1. VWGe4 [No. 26]: DFT-PBEsol electronic DOS in a window of about ±0.4 eV centered on the Fermi energy 0.406 states/eV per atom
2. Ca2In [No. 62], biaxial ε∥ = -2%, (001) plane: DFT-PBEsol electronic DOS in a window of about ±0.4 eV centered on the Fermi energy 0.778 states/eV per atom, strain energy 5.129 meV/atom, mean in-plane stress σ∥ (positive = tensile) -1.316 GPa
3. Al3B3N5As [No. 156]: rev-vdW-DF2 (remark: doubtful: the cells may differ in a second way, such as a distortion that only some of them made, so their differences needn't come from the stated change) electronic DOS in a window of about ±0.4 eV centered on the Fermi energy 0.097 states/eV per atom
4. CoAg [No. 187], ISPIN = 1: SCAN (remark: doubtful) electronic DOS in a window of about ±0.4 eV centered on the Fermi energy 1.927 states/eV per atom
5. TiNbO4 [No. 31], biaxial ε∥ = +2.4%, (100) plane: DFT-PBEsol (remark: doubtful) electronic DOS in a window of about ±0.4 eV centered on the Fermi energy 0.377 states/eV per atom
6. V2RuCoGe2 [No. 31]: DFT-PBEsol electronic DOS in a window of about ±0.4 eV centered on the Fermi energy 1.002 states/eV per atom
7. Rh3O4 [No. 227]: vdW-DF-cx electronic DOS in a window of about ±0.4 eV centered on the Fermi energy 0.862 states/eV per atom
8. Ti2GeSi3 [P2/c]: DFT (LDA) electronic DOS in a window of about ±0.4 eV centered on the Fermi energy 0.353 states/eV per atom